Nb3KCs2O9 (P3m1) was studied in DFT (LDA), where its hole effective mass (harmonic mean over directions) equals 1.944 m_0. Within DFT-PBEsol, Al3TlP4 (P3m1) is found to have a hole effective mass (harmonic mean over directions) of 0.283 m_0, a VRH shear modulus G of 38.41 GPa, a Hill Young's modulus E_H of 98.94 GPa, an elastic tensor component C11 of 133.5 GPa and an elastic tensor component C12 of 55.14 GPa. SrBa2As2 (P-3m1) was studied in GLLB-SC, where its hole effective mass (harmonic mean over directions) equals 0.491 m_0. ordered Hg0.4Zn0.6S0.8Se0.2 (R3m) was studied in DFT-r2SCAN, where its hole effective mass (harmonic mean over directions) equals 0.335 m_0. Within r2SCAN+rVV10, Sr4Mg2SbAs3 (Cm) is found to have a hole effective mass (harmonic mean over directions) of 0.438 m_0. Within DFT-r2SCAN, AlMgSiN3 (P21) is found to have a hole effective mass (harmonic mean over directions) of 1.433 m_0. ordered In1.5Al0.5O3 (R3) was studied in DFT-PBEsol (remark: doubtful), where its hole effective mass (harmonic mean over directions) equals 2.674 m_0. Ga3PAsSb (Imm2) was studied in DFT-PBEsol (remark: doubtful: the gap is so narrow that the bands may be inverted), where its hole effective mass (harmonic mean over directions) equals 0.065 m_0. Within DFT-HSE06, Mn2OSe (I-42d) (remark: not the ground state) is found to have a hole effective mass (harmonic mean over directions) of 0.464 m_0 and a largest local magnetic moment (spin contribution) of 4.304 Bohr magnetons. MgBa4Te5 (R-3m) was studied in DFT-PBEsol, where its hole effective mass (harmonic mean over directions) equals 0.402 m_0, its VRH shear modulus G equals 15.96 GPa, its Hill Young's modulus E_H equals 41.48 GPa, its elastic tensor component C11 equals 50.53 GPa and its elastic tensor component C12 equals 25.03 GPa. Within DFT-HSE06, Be2Si2Bi3Sb (C2) is found to have a hole effective mass (harmonic mean over directions) of 0.134 m_0 and a mixing enthalpy with respect to I-42d BeSiSb2 and I-42d BeSiBi2 of 1.072 meV/atom. TaNb2Te6H3 (Cm) was studied in DFT (LDA) (remark: doubtful), where its hole effective mass (harmonic mean over directions) equals 0.380 m_0. BiLi2SbO4 (P2/m) was studied in r2SCAN+D3(BJ), where its hole effective mass (harmonic mean over directions) equals 1.110 m_0. Within DFT-PBEsol, Sn2SSeTe2 (C2) is found to have a hole effective mass (harmonic mean over directions) of 0.183 m_0, a VRH shear modulus G of 9.00 GPa, a Hill Young's modulus E_H of 23.03 GPa, a Poisson's ratio (Voigt–Reuss–Hill average) of 0.279 and a longitudinal sound velocity v_l (polycrystalline) of 2.341 km/s. Within DFT-HSE06, GaNaRb2I4 (P2/m) (remark: doubtful) is found to have a hole effective mass (harmonic mean over directions) of 1.457 m_0. Al3As2Sb (Imm2) was studied in DFT-HSE06 (remark: doubtful), where its hole effective mass (harmonic mean over directions) equals 0.248 m_0.